Within r2SCAN+rVV10, the HF + bare siloxane-terminated α-quartz SiO2(0001) system (adsorbed without dissociation, 0.70/nm²) is found to have a shortest H···O hydrogen-bond distance (adsorbate F-H donor) of 1.86 angstrom and a largest adsorption-induced change in F-H bond length of 0.009 angstrom.
An O atom (bonded to 2 In, 1 Ga and 1 Zn; 2.57 Å from the defect) at interstitial H (charge -1; as H on metal; nearest metals Zn at 1.7 Å, In at 1.8 Å, Zn at 2.9 Å, In at 3.2 Å and Ga at 3.3 Å) in amorphous InGaZnO4 of low density (4.75 g/cm³) was studied in r²SCAN (remark: such values missed their lab check; a learned potential made the glass; usually not the lowest form at this charge; the sign means little, as η is near 1), where its nuclear quadrupole coupling constant C_Q of ¹⁷O equals 3.83 MHz and its quadrupolar asymmetry parameter ηQ equals 0.95.
Within CCSD(T)//ωB97X-D3(BJ), gaseous GeHEt2 (name: diethylhydridogermanium) (remark: not checked against measurements) is found to have a vertical IP of 7.47 eV, an AIE of 6.60 eV, an EA (vertical) of 0.72 eV, an adiabatic electron affinity (AEA) of 1.37 eV and a vertical photodetachment energy of the anion of 1.87 eV.
Within r²SCAN, a nitrogen atom occupying an oxygen lattice site neighboring a carbon atom occupying an aluminum lattice site (N_O–C_Al) in α-Al2O3 (space group R-3c) (charge -2, C1 symmetry, local vibrational mode: the only one, mainly a stretch of C-N) (remark: its lab check passed, but had no case like this) is found to have a harmonic frequency of 1780 cm⁻¹, a harmonic vibrational frequency with the defect's ¹⁴N replaced by ¹⁵N of 1751 cm⁻¹ and a vibrational frequency in the harmonic approximation with the defect's C labelled as ¹³C rather than ¹²C of 1746 cm⁻¹.
Within r2SCAN+rVV10, the band of the O-H stretch of OH bonded to Ge (one mode per cell) at the reacting site after the step H2O(g) → OH* + H* (at the two atoms of one dimer (bare Ge and bare Ge)) on Si (001) (2×1 phase, H-capped elsewhere) (A_cell = 2.4 nm²) (remark: the product may have lower forms) is found to have a harmonic vibrational frequency of 3780 cm⁻¹, an anharmonicity-corrected wavenumber (Morse model) of 3593 cm⁻¹ and a ν̃_harm with H replaced by ²H of 2752 cm⁻¹.
Within r2SCAN+rVV10, a shorted capacitor of monoclinic (P21/c) HfO2 (001) between Ti-ended TiN(111) electrodes (8 cation planes thick, clamped to the polar phase's lattice, twofold axis a along the polar phase's long axis, rock-salt TiN strained to fit the film, abrupt single-domain model) (remark: not checked against measurements) is found to have an out-of-plane electric field strength in the film of 0.1 MV/cm.
Silicon on the hafnium site (Si_Hf) in zircon-type HfSiO4 (charge +2, spin 1, about C1 symmetry, nucleus: O with 1 Si at 1.72 Å and 1 Hf at 2.38 Å, with the most spin) was studied in DD-PBE0 on HSE06 geometries (remark: a lower, rearranged state exists), where its isotropic part of the ¹⁷O hyperfine tensor equals -23.9 MHz, its anisotropic part b of the ¹⁷O hyperfine interaction (A∥ = a_iso + 2b) equals -65.4 MHz, its ¹⁷O nuclear quadrupole coupling e²Qq/h equals -14.4 MHz and its N↑ − N↓ in the atom's Voronoi cell equals 0.883 electrons.
the unimolecular gas-phase decomposition of Mg(SH) to Mg + SH was studied in ωB97M-V//ωB97X-D3(BJ) (remark: not checked against measurements), where its bond dissociation energy at 0 K equals 1.83 eV.